Computed values

Within PBE0-D3(BJ)//ωB97X-D3(BJ), the gas-phase dissociative ionization e⁻ + nBuSH → CH3CH2CH2CHSH⁺ + H + 2 e⁻ (parent molecule: 1-butanethiol) (remark: not checked against measurements) is found to have a thermochemical threshold energy at 0 K of 10.54 eV.
Within r2SCAN-D4//ωB97X-D3(BJ), the reaction Si2Cl6(g) + e⁻ → SiCl3⁺(g) + SiCl3(g) + 2e⁻ (remark: not checked against measurements) is found to have a thermochemical threshold energy at 0 K of 10.98 eV.
the HfO⁻ + OH channel of dissociative attachment to HfO(OH) in the gas phase was studied in B2GP-PLYP-D3(BJ)//ωB97X-D3(BJ) (remark: not checked against measurements), where its thermochemical threshold energy at 0 K equals 4.23 eV.
Within CCSD(T)//ωB97X-D3(BJ), the gas-phase dissociative ionization e⁻ + GaMe(nPr) → Ga(nPr) + CH3⁺ + 2 e⁻ (remark: not checked against measurements) is found to have a thermochemical threshold energy at 0 K of 11.23 eV.
the gas-phase dissociative electron attachment e⁻ + BMe2(OiPr) → BMe(OiPr) + CH3⁻ was studied in CCSD(T)//ωB97X-D3(BJ) (remark: not checked against measurements), where its thermochemical threshold energy at 0 K equals 4.28 eV.
Within PBE0-D3(BJ)//ωB97X-D3(BJ), the gas-phase dissociative electron attachment e⁻ + FeBr → Fe⁻ + Br (remark: not checked against measurements; includes a large, rough spin-orbit shift; a ground state's spin is unsure) is found to have a thermochemical threshold energy at 0 K of 2.87 eV.
Within r2SCAN-D4//ωB97X-D3(BJ), dissociative electron ionisation of an isolated BH(OH2) molecule into BH⁺, neutral H2O and 2 outgoing electrons (remark: not checked against measurements; a structure keeps a stray imaginary mode; the neutral has a lower form) is found to have a thermochemical threshold energy at 0 K of 9.89 eV.
the gas-phase dissociative ionization e⁻ + InMe2(NiPr2) → InMe2⁺ + NiPr2 + 2 e⁻ was studied in B2GP-PLYP-D3(BJ)//ωB97X-D3(BJ) (remark: not checked against measurements), where its thermochemical threshold energy at 0 K equals 8.51 eV.